With SevenNet-0 (machine-learned potential), we obtain for Ni3Si5Sb [P3m1] a C44 of 17.67 GPa.
With PET-OMat-S (machine-learned potential), we obtain for HfZrTiN3 [P3m1] a C44 of 167.5 GPa, a Hill-averaged Poisson ratio of 0.254, a longitudinal sound velocity vl (polycrystalline) of 6.991 km s⁻¹, a transverse acoustic velocity vT in polycrystalline form of 4.015 km s⁻¹ and a Debye temperature ΘD from the average sound velocity of 593.8 K.
Calculations on BaHfO2F2 [R3m] with SevenNet-0 (machine-learned potential) yield a C44 of 60.82 GPa.
Calculations on ordered Mg2Ge0.5Si0.5O4 [I-4] with rigid-ion Morse (force field) yield a C44 of 60.51 GPa, a Hill-averaged Poisson ratio of 0.366, a longitudinal sound velocity vl (polycrystalline) of 6.986 km s⁻¹, a transverse acoustic velocity vT in polycrystalline form of 3.210 km s⁻¹ and a Debye temperature ΘD from the average sound velocity of 470.3 K.
With DFT-PBEsol, we obtain for ordered InP0.25Sb0.75 [P-4m2] a C44 of 29.27 GPa, a Hill-averaged Poisson ratio of 0.293, a Vickers hardness (empirical model) of 3.399 GPa, a longitudinal sound velocity vl (polycrystalline) of 3.737 km s⁻¹, a transverse acoustic velocity vT in polycrystalline form of 2.020 km s⁻¹ and a Debye temperature ΘD from the average sound velocity of 211.0 K.
With DFT (LDA), we obtain for NiGe [Pm-3m] a C44 of 9.19 GPa.
Calculations on C3Si7 [R3m] with PET-MAD-S 1.6 (machine-learned potential) yield a C44 of 81.43 GPa, a Hill-averaged Poisson ratio of 0.243, a Vickers hardness (empirical model) of 12.30 GPa, a longitudinal sound velocity vl (polycrystalline) of 9.135 km s⁻¹, a transverse acoustic velocity vT in polycrystalline form of 5.322 km s⁻¹ and a Debye temperature ΘD from the average sound velocity of 739.4 K.
With DFT-PBE, we obtain for LiCaGaAs2 [P3m1] (remark: doubtful) a C44 of 29.81 GPa, a Hill-averaged Poisson ratio of 0.230, a longitudinal sound velocity vl (polycrystalline) of 4.515 km s⁻¹, a transverse acoustic velocity vT in polycrystalline form of 2.674 km s⁻¹ and a Debye temperature ΘD from the average sound velocity of 314.6 K.